Simulation summary

RbLiSnBr3Cl3 (space group P1) was studied in SevenNet-l3i5+D3(BJ) (machine-learned potential), where its atomic volume equals 31.1 Å³ per atom. Within DFT-PBEsol, the Ga4N2PAs (0 1 0) surface (space group No. 8) (8.8 Å film) is found to have a surface formation energy of 0.23 J/m². Ba2Pt5Au5 (space group No. 47) was studied in DFT-PBEsol, where its electronic DOS in a window of about ±0.4 eV centered on the Fermi energy equals 0.475 states/eV per atom, its VRH shear modulus G equals 55.91 GPa, its VRH Young's modulus equals 148.0 GPa and its Voigt-Reuss-Hill Poisson ratio ν_VRH equals 0.323. A Br dopant on a Te site (Br_Te) in W4SSe6Te (space group No. 156) (1 in 4) was studied in DFT (LDA), where its calculated E_LUMO − E_HOMO equals 0.000 eV. Within SevenNet-l3i5 (machine-learned potential), the YPt2Sn (10-10) surface (space group No. 194) (11.7 Å film) is found to have a surface formation energy of 1.28 J/m². Within r²SCAN+rVV10, the HfTi4MoN6 (1 0 0) surface (space group No. 12) (9.1 Å film) is found to have a workfunction of 3.51 eV. La3CuAl3Si2 (space group No. 157) was studied in r²SCAN+SOC, where its electronic DOS in a window of about ±0.4 eV centered on the Fermi energy equals 0.439 states/eV per atom. Zr8Sn3SiGe4 (space group Cm) was studied in PET-OMat-S (machine-learned potential), where its v_t (polycrystal) equals 2.676 km/s and its Debye temperature derived from elastic moduli equals 325.2 K.